Computed values

B2GP-PLYP-D3(BJ)//ωB97X-D3(BJ) run on gas-phase dissociative electron attachment e⁻ + NEt → H2CN + CH3⁻, parent molecule: ethylnitrene (remark: not checked against measurements) finished: 0 K thermochemical threshold energy = 0.97 eV
ωB97X-D3(BJ) run on gaseous LuCl3, name: lutetium trichloride finished: distance between the central Lu atom and a coordinating Cl atom = 2.385 angstrom, chlorine–lutetium–chlorine angle = 120 deg
CCSD(T)//ωB97X-D3(BJ) run on gas-phase reaction CH3CH2SH + Si(OCH3)(OSiH3)3 → Si(OH)(OSiH3)3 + CH3CH2SCH3, second reactant: a molecular model of a methoxy group; surface modeled: silica (remark: not checked against measurements) finished: enthalpy change from reactants to products at 298 K = -47.0 kJ mol⁻¹
HSE06 ΔSCF on r²SCAN+rVV10 geometries run on a-InGaZnO4 (6.9 OH/nm²), N atom (bonded to 3 H, and to Ga of the surface; donating an H bond to O) of intact adsorbed NH3, surface concentration Γ = 0.86 nm⁻² (remark: its lab check passed, but had no case like this; one small patch, and a learned potential made the glass; the surface is metastable, as it has a lower form) finished: binding energy E_b of the nitrogen 1s level with respect to the vacuum level of the surface without adsorbates (calibrated to one measured line) = 405.44 eV
r²SCAN+rVV10 run on single Mo atom on free-standing graphene with a divacancy whose rim is decorated with one H on each of its 4 atoms, at its adsorption site (remark: this method missed its lab check) finished: normal distance to the central plane of the 2D layer = 2.56 angstrom
DFT-PBEsol run on Y substituting for Al at the (01-12) twin boundary in corundum Al2O3, q = 0, areal solute density of 1 per 0.98 nm² (remark: not checked against measurements) finished: energy of the solute at its most stable segregation site minus that on a substitutional site in bulk Al2O3 = -1.13 eV
PBEsol on r²SCAN geometries run on amorphous ZrO2 between Pt(111) electrodes, mean line of the regular Zr atoms 3 to 5.5 Å from the metal in the amorphous ZrO2 in a stack (remark: one small model of the interface) finished: RMS deviation of per-atom initial-state Zr 3d shifts from their mean = 0.25 eV
ωB97M(2) with measured sublimation enthalpies run on reaction Ru(dmpd)2(g) + 14 HCOOH(g) → Ru(s) + 28 CO(g) + 25 H2(g), dmpd: 2,4-dimethylpentadienyl (remark: the same calculation in ωB97M-V missed its lab check) finished: reaction enthalpy at 298 K = 22.22 eV
harmonic transition-state theory on RPBE//rev-vdW-DF2 run on reaction Ni(iPr-dad)2* → Ni(iPr-dad)* + iPr-dad* on Ni-terminated δ-Ni2Si(100) (axes b < a < c), iPr-dad: 1,4-diisopropyl-1,4-diazabutadiene (remark: the reactant is unbound in this method, so this means little) finished: log10(k_f/s⁻¹) at 200 °C = -1.1, log10(k_f/s⁻¹) at 300 °C = 1.3, log10(k_f/s⁻¹) at 400 °C = 3.0
LC-ωPBE-D3(BJ)/SMD//B3LYP-D4 run on hydrolysis in liquid water of the Si–O linkage of a Si(OSiH3)2(CH3)-OSiH3 cluster representing a low-dielectric-constant organosilicate, 3 additional explicit water molecules, pure water, associative mechanism (remark: this method missed its lab check) finished: complexation free energy at 25 °C (reactant complex minus separated reactants) = 26.8 kJ mol⁻¹, Gibbs activation energy ΔG‡ of TS1 measured from the separate reactants (2 H transfers with formation of the Si-O bond, 25 °C) = 112.1 kJ mol⁻¹, Gibbs free energy at 25 °C of adduct intermediate Int1 referenced to the infinitely separated reactants = 104.9 kJ mol⁻¹, relative free energy at 25 °C of the adduct formed as the second intermediate, with the sum of the isolated reactants set to zero = 99.1 kJ mol⁻¹, ΔG‡(TS3) relative to separated reactants (Si–O scission + 3 H transfers, 25 °C) = 108.1 kJ mol⁻¹, free energy of the product complex with respect to the isolated reactants at 25 °C = 29.0 kJ mol⁻¹
r²SCAN+rVV10 run on MoO2Cl2 adsorbed on a free monolayer of MoS2, with one top S in 16 missing, coverage 0.72 per nm², reacted: split into MoOCl2 (on S) and O (on Mo), 1 Mo-O bond opened (remark: not checked against measurements; other products may be lower) finished: reactive adsorption energy relative to the gas-phase molecule (negative = exothermic) = -1.37 eV
transition-state theory on r²SCAN-D4//ωB97M-V run on gas-phase reaction Mo(OEt)4 → MoH(OEt)3 + MeCHO (remark: not checked against measurements; the saddle lies below the separated products) finished: log10 of the high-pressure-limit unimolecular rate constant k∞ in s⁻¹ at 200 °C = 0.4, log10 of the high-pressure-limit unimolecular rate constant k∞ in s⁻¹ at 300 °C = 2.6, log10 of the high-pressure-limit unimolecular rate constant k∞ in s⁻¹ at 400 °C = 4.2
binary-encounter-Bethe (BEB) theory on Hartree-Fock orbitals with an ωB97M-V threshold run on gaseous MoCl4(OH), name: tetrachloro(hydroxo)molybdenum (remark: not checked against measurements; its ionization threshold is unsure; Hartree-Fock's electronic state may differ from DFT's) finished: total electron-impact ionization cross section at the peak = 17.4 Å², electron kinetic energy at the ionisation cross-section peak (E_peak) = 76 eV
PBE0-D3(BJ)/SMD//B3LYP-D4 with 12 explicit outer waters run on [Cu(H2O)4]⁺(aq) + C2H4NO2⁻(aq) ⇌ [Cu(C2H4NO2)(H2O)](aq) + 3 H2O, ligand, in any protonation state: glycinate (remark: the same calculation in ωB97M-V/SMD missed its lab check; the method's mean absolute error on like measurements is 2.2 log units) finished: lg K for complex formation at 25 °C = 7.4
r²SCAN+rVV10 run on α-cristobalite SiO2(101) with single silanols (one OH per surface Si) at 4.9 per nm², reaction O-Hf(C5H5)(NMe2)2* + O3 → O-Hf(NMe2)2(C5H5O3)* (oxidant's insertion; following O-H* + HfCp(NMe2)3 → O-Hf(C5H5)(NMe2)2* + HNMe2; the grafted Hf is bonded to one O of the surface), A = 1.63 nm² per surface cell finished: TS bond distance C-O, shorter of the two bonds formed in the reaction = 1.66 angstrom, distance between C and O at the transition state, the longer of two bonds the reaction forms = 2.67 angstrom, lower bound on the magnitude of the imaginary frequency at the transition state = 245 cm-1
G0W0@r²SCAN + r²SCAN relaxation energies run on Aurivillius-phase strontium bismuth tantalate (Cmc2_1), Sb(Sr) (remark: the host's gap is unsure; not converged with the cell's size; not checked against measurements) finished: (3+/+) defect level above the top of the valence band = 1.32 eV
DFT-PBEsol run on Sc-doped wurtzite GaN with Sc on 25% of cation sites, film orientation (0001), biaxial strain -2%, one Ga36Sc12N48 SQS, switching path: uniform, via layered hexagonal finished: P_sp (half the switching charge along c) = 130.9 μC/cm²
harmonic transition-state theory on r²SCAN+rVV10//rev-vdW-DF2 run on reaction CH2CHCHCH2O* + O* → CH2CHCHCHO* + OH* on the Rh(111) surface (remark: the same calculation in rev-vdW-DF2 missed its lab check on barriers; a lower path, on which other bonds change too, may exist; only an estimate, as no saddle converged; the slab's lower magnetic state isn't used) finished: lg(k_f/s⁻¹) at 200 °C, site-normalised, unit coverages = 1.7, lg(k_f/s⁻¹) at 300 °C, site-normalised, unit coverages = 3.7, lg(k_f/s⁻¹) at 400 °C, site-normalised, unit coverages = 5.2, log₁₀(k_−1/s⁻¹), reverse step, per site with θ = 1 for each reacting adsorbate, T = 300 °C = -0.6
DFT-PBEsol run on LaPd (Cmcm) (remark: not checked against measurements) finished: Sharvin conductance per unit area through the (001) plane = 0.733 ×10¹⁵ S/m², Sharvin conductance per unit area through the (100) plane = 0.561 ×10¹⁵ S/m², Sharvin conductance per unit area through the (010) plane = 0.515 ×10¹⁵ S/m², Sharvin conductance per unit area through the (110) plane = 0.571 ×10¹⁵ S/m², Sharvin conductance per unit area through the (101) plane = 0.679 ×10¹⁵ S/m², Sharvin conductance per unit area through the (011) plane = 0.698 ×10¹⁵ S/m²
PBEsol on HSE06 geometries run on diamond cubic Si (Fd-3m), N on Si's site next to Sn on Si's site, charge 0, spin 1/2, about C3v symmetry, nucleus: Si with 4 Si at 2.34 to 2.36 Å, 3.94 Å from the atom with the most spin, mean of 3 alike finished: N↑ − N↓ in the atom's Voronoi cell = 0.024 electrons
r²SCAN+rVV10 run on H-covered Ge(001)-2×1, reaction GeH4(g) + H* → GeH3* + H2(g) (exchange with a surface group; the molecule's Ge atom gives one of its own H atoms to the leaving group, and takes the surface's) at a surface Ge atom, 2.56 nm² cell (remark: not checked against measurements) finished: precursor-state adsorption energy before reaction (negative = bound) = -0.21 eV, net reaction energy including product desorption, from separated reactants to separated products = -0.43 eV, reaction energy to the adsorbed product state, referenced to the separated reactants, before desorption = -0.48 eV, desorption energy of the gaseous product = 0.05 eV
HSE06 (partly with r²SCAN force constants) + T-matrix and Boltzmann transport run on tetragonal rutile tin dioxide, Ni(Sn), charge state 0, defect concentration 1×10²⁰ cm⁻³, orientational average (remark: the same calculation in r2SCAN missed its lab check) finished: κ_ph at 300 K for a 20 nm phonon-boundary scattering length = 10.8 W/mK, κ_ph at 300 K for a 100 nm phonon-boundary scattering length = 19.8 W/mK, κ_ph at 300 K for a 1000 nm phonon-boundary scattering length = 31.3 W/mK
ωB97M-V//ωB97X-D3(BJ) run on gas-phase dissociation RhCp(CO)(SMe2) → RhCp(CO) + Me2S (remark: not checked against measurements; a ground state's spin is unsure) finished: energy required to break the bond at T = 0 K = 1.66 eV
r²SCAN+rVV10//rev-vdW-DF2 run on Mo3P (trimolybdenum phosphide) (I-42m) (remark: not checked against measurements) finished: ΔG_f(200 °C) in the harmonic approximation, relative to solid Mo and black P = -0.373 eV atom⁻¹, ΔG_f(300 °C) in the harmonic approximation, relative to solid Mo and black P = -0.374 eV atom⁻¹, ΔG_f(400 °C) in the harmonic approximation, relative to solid Mo and black P = -0.374 eV atom⁻¹
r²SCAN+rVV10 run on disordered RuO2 on Ru(0001) with an OH density of 3.8 nm⁻² (ruthenium native-oxide model), reaction OH* + H2 → H* + H2O, A = 1.57 nm² per cell (remark: this method missed its lab check on barriers; one patch of a glass that a learned potential made) finished: E_TS − E_IS, with the adsorbed state as initial state (IS) = 0.54 eV, apparent activation energy relative to the separated reactants = 0.27 eV
ωB97X-D3(BJ) run on gaseous Fe(C4H6)(CO)2, name: (butadiene)dicarbonyliron (remark: a ground state's spin is unsure) finished: zero-point energy correction = 2.835 eV
PBEsol on r²SCAN+rVV10 geometries run on polar o-phase (Pca21) ZrO2 (001) film with 2 layers of metal ions and vacuum on both sides, polar axis: c, in-plane lattice: relaxed, areas: as cut, surfaces: bare, face labels: by as-cut polarization (remark: not checked against measurements; the film left that phase as it relaxed, and what it became depends on the search) finished: slab energy in excess of the bulk crystal divided by the total area of both surfaces = 0.705 J/m², energy measured from that of the bulk P21/c monoclinic structure = 639.5 meV per cation, vacuum level difference between the polar faces (positive minus negative) = 0.00 eV
DFT-r2SCAN run on vacancy-compensated antipolar Pbca-Hf0.5Zr0.5O2 (3.12 cation% Y, 3.12 cation% Gd, 1.56% of O sites vacant), zero stress, one Hf15Zr15YGdO63 special quasirandom structure (SQS) (remark: not checked against measurements) finished: shortest edge length of the pseudo-cubic unit cell = 5.044 angstrom, length of the middle pseudocubic axis = 5.110 angstrom, max(a_pc, b_pc, c_pc) = 5.265 angstrom
r²SCAN+rVV10 run on SiMe3(OH) adsorbed on hydroxylated monoclinic HfO2(-111), with 2.3 terminal OH and 2.3 bridging OH per nm², associative (non-dissociative) adsorption at 0.76 nm⁻² (remark: not checked against measurements) finished: adsorption energy, negative when adsorption is favourable = -1.58 eV
r²SCAN+rVV10 run on GaAs(110) slab with each top Ga terminated by a single OH and each top As by a single H, surface Ga atom (bonded to O and 3 As; 1.4 Å below the surface's top heavy atom; one of 6 alike) (remark: the surface is metastable, as it has a lower form) finished: d_Ga-O = 1.82 angstrom, smallest bonded Ga–As distance = 2.44 angstrom, longest Ga–As bond = 2.45 angstrom
LDA on r²SCAN+rVV10 geometries run on a shorted capacitor of tetragonal (P4mm) BaTiO3 (001) between RuO2-ended SrRuO3(001) electrodes, 17 cation planes thick, ending in BaO, cubic perovskite SrRuO3 strained to fit the film, abrupt single-domain model, with Ca in place of all the outermost cations at its top interface (remark: not checked against measurements; sensitive to spin; a band edge may be pinned at the Fermi level; a band edge is near the Fermi level in r2SCAN+rVV10, so carriers may spill into the film; such voltages were far off in lab checks, mostly with the wrong sign) finished: built-in voltage V_bi (top minus bottom electron barrier, D = 0) = 0.05 V
DFT-HSE06 run on wurtzite GaN with Y on 33.3% of the cation sites, stress-free, one quasi-random Ga32Y16N48 cell (remark: not checked against measurements) finished: thickness-extensional coupling factor squared, k_t² = 11.0 %